Q: What does r²SCAN+rVV10 give for the etch step (*Ge)2(*GeCl)SiCl + Cl(g) → (*Ge)(*GeCl)SiCl2 + *Ge• (Cl• breaking the Si-Ge back bond, from the Si side) on Si0.5Ge0.5(100)-(2×1) with its dimer atoms each bearing one Cl (initial Si site coordination: 1 Cl at 2.04 Å + 3 Ge at 2.38/2.39/2.46 Å, A_cell = 1.22 nm²) (remark: one random arrangement of the alloy; the saddle may be that of another motion)?
A: The Si-Cl distance at the transition state (a bond that the reaction forms) is 5.02 Å, the Si-Ge distance at the transition state (a bond that the reaction breaks) is 2.39 Å and the lower bound on the transition state's imaginary frequency is 19 cm-1.